According to r2SCAN+rVV10, an antiparallel bilayer of CdI2-type ZnI2 sliding from AbC AcB to AbC BaC stacking (sites lettered from the bottom, anions in capitals) (remark: this method missed its lab check; rough, as the fitted sliding curve is poor) has a width of a shear domain wall (Frenkel-Kontorova model) of 2.94 nm. At the r2SCAN+rVV10 level, a bilayer of GaSe-type GaInS2 (S-In-Ga-S from the bottom) on GaSe-type GaInS2 (S-Ga-In-S from the bottom) sliding from AbbA BccB to AbbA CaaC stacking (stacking notation starts at the bottom, capitals mark anions) (remark: this method missed its lab check) shows a width of a shear domain wall (Frenkel-Kontorova model) of 4.06 nm. At the r2SCAN+rVV10 level, a bilayer of α-In<sub>2</sub>Se<sub>3</sub>-type In<sub>2</sub>S<sub>3</sub> (fourfold side up) on α-In<sub>2</sub>Se<sub>3</sub>-type In<sub>2</sub>S<sub>3</sub> (fourfold side down) sliding from AbBcA BaCcB to AbBcA CbAaC stacking (biaxial strain ε = -4%, site order: bottom to top, uppercase = anion) (remark: this method missed its lab check; a layer's own planes slip at some shifts, so it may keep its form only by symmetry) shows a width of a shear domain wall (Frenkel-Kontorova model) of 4.08 nm. According to rev-vdW-DF2, a parallel bilayer of GaS sliding from AbbA BccB to AbbA CaaC stacking (under a vertical pressure of 1 GPa, sites lettered from the bottom, anions in capitals) (remark: the same calculation in r2SCAN+rVV10 missed its lab check) has a width of a shear domain wall (Frenkel-Kontorova model) of 3.43 nm. According to LDA, the AbBcBbA BcCaCcB → AbBcBbA CaAbAaC interlayer slide in parallel bilayer MoSi<sub>2</sub>N<sub>4</sub> (biaxial strain ε = -2%, site order: bottom to top, uppercase = anion) (remark: the same calculation in r2SCAN+rVV10 missed its lab check) has a width of a shear domain wall (Frenkel-Kontorova model) of 8.71 nm.